{"compound": "Rh3InGaS2", "space_group": "R-3m", "method": "HSE06", "θD^el [K]": 341.1}
{"compound": "(100)-oriented CsLiCdTe2 surface", "space_group": "I-4m2", "system": "4.6 Å thick", "method": "PBEsol", "surface formation energy [J m⁻²]": 0.3}